Computed values

- wurtzite gallium nitride in P6<sub>3</sub>mc, pair made of a vacant Ga site and S substituting for N (Va<sub>Ga</sub>–S<sub>N</sub>), charge +1, spin 3/2, about C3v symmetry, nucleus: Ga with 4 N at 1.94 to 1.98 Å, 4.95 Å from the atom with the most spin: HSE06 (remark: the ground state is unsure) e²qQ/h for ⁶⁹Ga 9.13 MHz, EFG asymmetry parameter η 0.00, Voronoi spin population of the atom 0.000 electrons